Computed values

1. TmAlO3 (space group Pnma): r2SCAN mean atomic volume 10 Å³/atom
2. In4Se3 (space group P-3m1): r²SCAN+D4 mean atomic volume 31 Å³/atom
3. HgHfSc<sub>3</sub>B<sub>7</sub> (space group P-31m): r2SCAN mean atomic volume 11 Å³/atom
4. Cd<sub>4</sub>OTe<sub>3</sub> (space group I-42m): r²SCAN+rVV10 mean atomic volume 29 Å³/atom
5. Cs<sub>18</sub>Br<sub>19</sub> (space group P2/m): r²SCAN+rVV10 mean atomic volume 41 Å³/atom
6. Ti6AgAu (space group Pm-3): r2SCAN mean atomic volume 17 Å³/atom
7. Be<sub>2</sub>Pt<sub>3</sub>Lu (space group P6/mmm): r2SCAN mean atomic volume 15 Å³/atom
8. 1T-hafnium ditelluride: r²SCAN+rVV10 mean atomic volume 31 Å³/atom